First-principles data

I4/m Ga2Te5(101) on Fm-3m CdO(100) by r2SCAN+rVV10 → work of separation 0.69 J/m², shortest distance across 1.87 Å, interface dipole 1.05 eV
P21/c MoO2(010) on Pm-3m SrZrO3(100) by r2SCAN+rVV10 → shortest distance across 1.76 Å, interface dipole 1.67 eV
Fm-3m ThN(100) on R-3m B(10-11) by r2SCAN+rVV10 → shortest distance across 2.55 Å, interface dipole -2.57 eV
PbSnO$_{3}$–PbZrO$_{3}$ heterointerface, coherently strained to (001)-oriented NdScO$_{3}$ by a dielectric-dependent hybrid + SOC (remark: this method failed a lab check: barrier for electrons) → electron barrier from the first layer into the second 0.550 eV
YTe on Si(001) by DFT (r2SCAN) → interface energy 0.56 J/m²
a-Al$_{0.6}$Ge$_{0.4}$O$_{1.7}$/Si insulator-semiconductor interface by dielectric-dependent PBE0 (remark: a learned potential made the glass; this method failed its lab check) → calculated insulator gap 6.772 eV
Ni$_{2}$P/GaSb (001) contact by DFT (r2SCAN) → interface energy 0.82 J/m²
Be in place of In at the interface of TiN(001) on InP(001), 1.43×10¹⁴ per cm² by hybrid DFT (HSE06) (remark: an idealized interface; the same calculation in r2SCAN failed its lab check on Si and Ge) → energy relative to the main interface site (in place of In, in the interior of InP) 0.82 eV, energy relative to the main interface site (in place of In, in the fourth atomic layer of InP) 0.00 eV
In$_{0.1875}$Al$_{0.125}$Ga$_{0.6875}$N–AlN heterointerface, coherently strained to (0001)-oriented GaN by HSE06 + SOC → electron barrier from the first layer into the second 1.727 eV, calculated first layer's gap 2.760 eV, calculated second layer's gap 5.080 eV
cubic BaO (100) on a trigonal La$_{2}$O$_{2}$S (01$\bar{1}$1) substrate by r2SCAN+rVV10 → work of separation 0.80 J/m², shortest distance across 2.50 Å, interface dipole -1.56 eV
F-43m ZnTe(100) on Pm-3m SrTiO3(100) by r2SCAN+rVV10 with HSE06 band edges → valence offset (film less substrate) 2.06 eV, conduction offset (film less substrate) 0.76 eV
largely disordered LuTa on amorphous HfO2 with 2 O/nm² between them by r2SCAN with HSE06 band edges (remark: a learned potential made the glass; doubtful) → hole barrier 4.387 eV
P63/mcm Sc5Si3(10-10) on P-4m2 AlInP2(100) [zincblende (110)] by r2SCAN+rVV10 → shortest distance across 2.65 Å, interface dipole -1.20 eV
Se_Si at the NiSi(001)/Si(001) interface, impurity sheet density 0.56×10¹⁴ cm⁻² by DFT (r2SCAN) (remark: a nearly equal site gives another shift; an idealized interface; this method failed its lab check) → shift of the electron barrier (doped less clean) -0.06 eV
TiO$_{2}$ (110) (P4$_{2}$/mnm) on an orthorhombic YBO$_{3}$ (100) substrate by r2SCAN+rVV10 → work of separation 1.35 J/m², shortest distance across 1.83 Å, interface dipole 1.27 eV
Fm-3m Al(111) on I41/amd ScPO4(110) by r2SCAN+rVV10 (remark: this method failed a lab check: work of separation) → work of separation 0.76 J/m²
CoAl(110) on LiCl(110) (rock salt structure) by r2SCAN+rVV10 with HSE06 band edges → electron barrier 3.60 eV
monoclinic V$_{2}$O$_{5}$ (001) with a 6H SiC (0001)B overlayer by r2SCAN+rVV10 with HSE06 band edges → valence offset (film less substrate) 1.71 eV, conduction offset (film less substrate) 1.79 eV
BaSi/α-Ga$_{2}$O$_{3}$ (0001) contact by DFT (r2SCAN) → interface energy -4.76 J/m²
Y$_{3}$Si$_{5}$/GaP (001) contact by DFT (r2SCAN) → interface energy 0.26 J/m²
crystalline Ti$_{3}$MoC$_{4}$/a-Al$_{2}$O$_{3}$, interfacial oxygen 4.5 nm⁻² by DFT (r2SCAN) (remark: a learned potential made the glass; this method failed its lab check) → effective work function 4.015 eV
PtTeS/WTeS bilayer by r2SCAN+rVV10 with HSE06 band edges → electron barrier from the lower sheet into the upper -0.768 eV
Sn (100)/SiC (10$\bar{1}$0) (4H type) by r2SCAN+rVV10 → spacing 2.01 Å
Pt$_{3}$Ir/a-Al$_{2}$O$_{3}$ by DFT (r2SCAN) (remark: a learned potential made the glass) → work function of the parted electrode 5.369 eV, unrelaxed work of separation 1.186 J/m²